1. bare (0001)-oriented ruthenium surface, surface Ru atom (bonded to 9 Ru, and to Cl of the adsorbate; level with the adsorbate-free surface's top heavy atom; one of 8 alike) beside reacted MoOCl4 (split into ClMoO (on Ru) and 3 × Cl (on Ru)), adsorbed at a surface density of 0.99 × 10¹⁴ per cm²: r2SCAN on r2SCAN+rVV10 geometries (remark: other products may be lower) ground-state QTAIM charge of Ru 0.11 e, Ru Bader charge (core-hole state, incl. hole charge) -0.18 e, range of initial-state Ru 3d5/2 core-level shifts among like atoms (max − min) 0.11 eV